DFT results

Zr₃HfSi₂ in Fmm2, #42 | r²SCAN | unscreened plasma energy of the conduction electrons: 3.52 eV | lowest of the three principal unscreened plasma energies: 2.74 eV | energy of the lowest-lying plasmon: 17.98 eV | percentage of solar radiation absorbed by an opaque slab: 45 % | visible light transmittance of a 10 nm film: 25 % | bandwidth of hyperbolic dispersion: 0.00 eV
InZnPdNi in F-43m, #216 | r²SCAN | unscreened plasma energy of the conduction electrons: 7.33 eV | energy of the lowest-lying plasmon: 12.56 eV | plasmonic quality factor −ε1/ε2 at 633 nm: 0.12 | percentage of solar radiation absorbed by an opaque slab: 34 % | visible light transmittance of a 10 nm film: 35 % | interband ε2 averaged over 800–2500 nm: 5.3
K3Cu8Se6 in C2/m | r²SCAN | unscreened plasma energy of the conduction electrons: 1.58 eV | lowest of the three principal unscreened plasma energies: 0.49 eV | energy of the lowest-lying plasmon: 13.99 eV | percentage of solar radiation absorbed by an opaque slab: 75 % | visible light transmittance of a 10 nm film: 62 % | bandwidth of hyperbolic dispersion: 0.41 eV
Ta₂ZrC₂ in Immm, #71 | r²SCAN | unscreened plasma energy of the conduction electrons: 4.44 eV | lowest of the three principal unscreened plasma energies: 3.19 eV | energy of the lowest-lying plasmon: 21.78 eV | percentage of solar radiation absorbed by an opaque slab: 48 % | visible light transmittance of a 10 nm film: 26 % | bandwidth of hyperbolic dispersion: 0.00 eV
Pt₃Ru₂ in R-3m, #166 | r²SCAN | unscreened plasma energy of the conduction electrons: 7.62 eV | lowest of the three principal unscreened plasma energies: 5.09 eV | plasmonic quality factor −ε1/ε2 at 633 nm: 1.2 | percentage of solar radiation absorbed by an opaque slab: 19 % | visible light transmittance of a 10 nm film: 12 % | bandwidth of hyperbolic dispersion: 0.00 eV
Zr3Al3N in Fd-3m | r²SCAN | unscreened plasma energy of the conduction electrons: 2.44 eV | energy of the lowest-lying plasmon: 16.91 eV | percentage of solar radiation absorbed by an opaque slab: 46 % | visible light transmittance of a 10 nm film: 27 % | interband ε2 averaged over 800–2500 nm: 37
Pt₃IrSc₂Si₄ in P-4m2, #115 | r²SCAN | unscreened plasma energy of the conduction electrons: 4.39 eV | lowest of the three principal unscreened plasma energies: 4.27 eV | energy of the lowest-lying plasmon: 19.72 eV | percentage of solar radiation absorbed by an opaque slab: 48 % | visible light transmittance of a 10 nm film: 27 % | bandwidth of hyperbolic dispersion: 0.00 eV
SrCaBi2 in P4/mmm | r²SCAN+rVV10 | unscreened plasma energy of the conduction electrons: 6.11 eV | lowest of the three principal unscreened plasma energies: 2.02 eV | energy of the lowest-lying plasmon: 10.84 eV | plasmonic quality factor −ε1/ε2 at 633 nm: 0.16 | percentage of solar radiation absorbed by an opaque slab: 37 % | visible light transmittance of a 10 nm film: 61 %
BiPd₇ in Fm-3m, #225 | r²SCAN | unscreened plasma energy of the conduction electrons: 3.07 eV | plasmonic quality factor −ε1/ε2 at 633 nm: 0.46 | percentage of solar radiation absorbed by an opaque slab: 34 % | visible light transmittance of a 10 nm film: 21 % | interband ε2 averaged over 800–2500 nm: 58
AuNb₄C₂O in P-6m2, #187 | r²SCAN | unscreened plasma energy of the conduction electrons: 4.46 eV | lowest of the three principal unscreened plasma energies: 2.76 eV | energy of the lowest-lying plasmon: 17.05 eV | plasmonic quality factor −ε1/ε2 at 633 nm: 0.25 | percentage of solar radiation absorbed by an opaque slab: 40 % | visible light transmittance of a 10 nm film: 25 %
Ni₇Ge₄ in Imm2, #44 | r²SCAN | unscreened plasma energy of the conduction electrons: 4.07 eV | lowest of the three principal unscreened plasma energies: 3.39 eV | plasmonic quality factor −ε1/ε2 at 633 nm: 0.25 | percentage of solar radiation absorbed by an opaque slab: 43 % | visible light transmittance of a 10 nm film: 35 % | interband ε2 averaged over 800–2500 nm: 32
Y3Rh7Cu2 in R-3m | r²SCAN | unscreened plasma energy of the conduction electrons: 3.06 eV | lowest of the three principal unscreened plasma energies: 1.79 eV | energy of the lowest-lying plasmon: 10.31 eV | plasmonic quality factor −ε1/ε2 at 633 nm: 0.38 | percentage of solar radiation absorbed by an opaque slab: 33 % | visible light transmittance of a 10 nm film: 19 %
AuRhCa₂ in P4/mmm, #123 | r²SCAN | unscreened plasma energy of the conduction electrons: 4.19 eV | lowest of the three principal unscreened plasma energies: 4.08 eV | energy of the lowest-lying plasmon: 10.96 eV | plasmonic quality factor −ε1/ε2 at 633 nm: 0.93 | percentage of solar radiation absorbed by an opaque slab: 32 % | visible light transmittance of a 10 nm film: 40 %
Sc₆Ge₅ in Ibam, #72 | r²SCAN | unscreened plasma energy of the conduction electrons: 1.77 eV | lowest of the three principal unscreened plasma energies: 1.44 eV | energy of the lowest-lying plasmon: 16.18 eV | percentage of solar radiation absorbed by an opaque slab: 48 % | visible light transmittance of a 10 nm film: 24 % | bandwidth of hyperbolic dispersion: 0.00 eV
IrCaO₃ in Cmcm, #63 | r²SCAN | unscreened plasma energy of the conduction electrons: 1.53 eV | lowest of the three principal unscreened plasma energies: 0.14 eV | energy of the lowest-lying plasmon: 1.01 eV | interband absorption edge: 0.47 eV | width of the transparency window above the plasmon: 0.00 eV | percentage of solar radiation absorbed by an opaque slab: 76 %
CrMoV₂ in P4/mmm, #123 | r²SCAN | unscreened plasma energy of the conduction electrons: 5.55 eV | lowest of the three principal unscreened plasma energies: 4.04 eV | energy of the lowest-lying plasmon: 11.06 eV | percentage of solar radiation absorbed by an opaque slab: 37 % | visible light transmittance of a 10 nm film: 11 % | bandwidth of hyperbolic dispersion: 0.00 eV